First-principles data

MACE-MPA-0 (machine-learned potential) run on rhombohedral B4 Ga3 O12 Sc1 (R32, No. 155) (remark: without LO-TO splitting) finished: top optical phonon = 1276 cm⁻¹
PBE run on chalcopyrite MgSiP2 (I-42d), -1.5% biaxial strain in the (001) plane (remark: without LO-TO splitting) finished: top optical phonon = 467 cm⁻¹